First-principles data

The nitrogen-hydrogen pair (N_B–Hᵢ) in h-BN (defect charge -2, spin quantum number S = 1/2, quasi-C1 symmetry, lattice fixed at experiment) was studied in PBEsol on HSE06 geometries, where its total boron spin population equals 0.07 electrons, its total hydrogen spin population equals 0.02 electrons and its total nitrogen spin population equals 0.90 electrons. The boron-germanium pair (B_C–Ge_C) in C in Fd-3m (q = 0, S = 1/2, approximately C_3v symmetry) was studied in DD-PBE0 on HSE06 geometries, where its total boron spin population equals 0.28 electrons, its total carbon spin population equals 0.53 electrons and its total germanium spin population equals 0.18 electrons.